Simulation summary

La3Rh (Cmcm, No. 63)
functional: r2SCAN meta-GGA
ħω_p: 2.81 eV
rms Fermi velocity ⟨v_F²⟩^(1/2): 2.88 ×10⁵ m/s
ρ·λ: 19.4 ×10⁻¹⁶ Ω m²
smallest intraband plasma frequency: 2.67 eV
largest intraband plasma frequency: 2.98 eV
resistivity–mean free path product along the best axis: 17.4 ×10⁻¹⁶ Ω m²

Rb3GdBr2Cl4 (C2, No. 5)
functional: r2SCAN+rVV10
mean atoms-in-molecules (AIM) charge on Rb: 0.86 e
mean atoms-in-molecules (AIM) charge on Gd: 2.08 e
mean atoms-in-molecules (AIM) charge on Br: -0.76 e
mean atoms-in-molecules (AIM) charge on Cl: -0.78 e

Sc5Cr2C7 (Cmmm, No. 65)
functional: r2SCAN meta-GGA
bulk modulus K: 154 GPa

NiIr3 (I4/mmm, No. 139)
functional: r2SCAN meta-GGA
mean interband ε″ (800–2500 nm): 101